{"formula": "cyclo-CCH₂CH₂CHCHCH₂CH₂CH adsorbed on Rh(211)", "xc": "rev-vdW-DF2", "shortest C–Rh bond length between adsorbate and surface [Å]": 1.97, "shortest H–Rh bond length between adsorbate and surface [Å]": 1.91, "longest carbon-carbon bond length in the adsorbate [Å]": 1.54, "longest carbon-hydrogen bond length in the adsorbate [Å]": 1.15}